According to r²SCAN, manganese silicon nitride (MnSiN₂) [P6₃/mmc] (remark: not the ground state) has a polycrystalline transverse sound velocity of 5.768 km s⁻¹ and a θ_D from elastic constants of 879.5 K.
According to PBEsol, Y2AuZn [Fm-3m] has a formation energy from the elements of -0.62 eV per atom.
According to vdW-DF2, Na₂MgCl₂Br₂ [Cmmm] has an electron effective mass of 0.35 mₑ.
At the mTASK level, Sr₄Al₂Ge₂AsP [Pm] shows an energy at which optical absorption first reaches 10 per micrometre of 1.627 eV, a reflectivity R(λ = 589 nm) of 25.05 %, a refractive index at 589 nm of 2.745, a refractive index at 193 nm of 1.726 and an extinction coefficient at 193 nm of 1.829.
At the vdW-DF2 level, KTaO3 [Pm-3m] (+1.5% shear strain between [110] and [001]) shows a total energy per atom referenced to zero strain of 0.906 meV/atom and a shear stress of 1.436 GPa.
According to r²SCAN, hexagonal zirconium monoxide [P6̄2m] ((0001) plane strained biaxially by +1.5%) has a relative change in the (0001) interplanar spacing of -1.076 %.
At the r²SCAN+rVV10+SOC level, WCu₆Al₅ [Cmmm] shows a formation energy from the elements of -0.07 eV per atom.
At the r²SCAN level, Ni₂CuIn₂ [P3̄m1] shows an electronic DOS in a window of about ±0.2 eV centered on the Fermi energy of 0.567 states/eV per atom.
At the r²SCAN level, Ba₂MnNbO₆ [Fm3̄m] (remark: not the ground state) shows a mean atomic volume of 13.3 Å3/atom.
At the TM level, Ag₂MnGaSe₄ [Aem2] shows a calculated band gap of 0.00 eV.
According to PBE0@PBE, ordered Ga₀.₃₇₅Al₀.₆₂₅N [P1] (P1 ordered phase, 58% dissimilar pairs) has a calculated band gap of 5.33 eV.
At the optB88-vdW level, HfPd₂In [P4/mmm] ((001) plane strained biaxially by +1.6%) shows a lowest ω_opt(Γ) (< 0 if imaginary) of 81.89 cm-1.
At the PBEsol level, Zn₂SeO [P4̄m2] shows a formation energy from the elements of -0.96 eV per atom.
At the HSE06+D3(BJ) level, 2H-niobium disulfide [P6₃/mmc] shows an electronic DOS in a window of about ±0.2 eV centered on the Fermi energy of 0.711 states/eV per atom, an isotropic shear modulus μ (Hill approximation) of 30.74 GPa, a polycrystalline Young's modulus (Hill) of 79.76 GPa, a relative energy E_rel (reference: R3m structure) of 5.80 meV/atom and a Poisson's ratio (Voigt–Reuss–Hill average) of 0.297.
According to HSE06, SrCd₂YTe₄ [Imma] (Imma ordered phase, 46% dissimilar pairs) (remark: doubtful: the average over energy may be far from the value at the Fermi level itself, and can even change the other way) has an electronic DOS in a window of about ±0.4 eV centered on the Fermi energy of 0.326 states/eV per atom.
At the r²SCAN+D4 level, La₂GaTe [P4/mmm] (remark: doubtful: it includes the strain energy of another functional's geometry) shows a formation energy from the elements of -1.19 eV per atom.
According to r²SCAN+D4, C12H12S4 [P21/c] (at 4 GPa) has a calculated smallest direct gap of 1.194 eV.
According to PBEsol, Cu2SiSe2Te [Imm2] has a formation energy from the elements of -0.20 eV per atom.
According to PBEsol+DMFT, Ni₅LiP [P4/mmm] (uniaxially strained by +1.5% along [110]) has a calculated band gap of 0.00 eV.
At the OFR2 level, Sr₂Cu₂SiGe₃ [Amm2] (remark: doubtful: it includes the strain energy of another functional's geometry) shows a formation energy from the elements of -0.43 eV per atom.
According to HSE06, hR24-tungsten triboride (remark: doubtful: it includes the strain energy of another functional's geometry) has a formation energy from the elements of -0.31 eV per atom.
At the r²SCAN level, MgSn₃C [Pm3̄m] shows a mean atomic volume of 21.9 Å3/atom.
According to r²SCAN+D3(BJ), perfluoropentacene (C₂₂F₁₄) [C2/m] (at a pressure of 4 GPa) has a lowest ω_opt(Γ) (< 0 if imaginary) of 35.55 cm-1.
At the HSE06 level, Hg₂Ge₂Sb₃P [C2] (remark: doubtful: it includes the strain energy of another functional's geometry) shows a formation energy from the elements of 0.05 eV per atom.